Calculated properties

1. β-phase Ga<sub>2</sub>O<sub>3</sub> (C2/m) at a doping level of 3.2×10²¹ cm⁻³ (Sb substituting for 8.33% of the Ga atoms), periodic array of neutral dopants, site beside 6 O, at the undoped r2SCAN lattice, site symmetry m: r2SCAN (remark: not checked against measurements) lattice strain along a if the cell were freed 0.859 %, lattice strain along b if the cell were freed 2.054 %, lattice strain normal to a and b if the cell were freed 1.119 %, linear lattice strain per dopant density 4.24 Å³, computed change in the band gap from the dopants' lattice strain alone -0.323 eV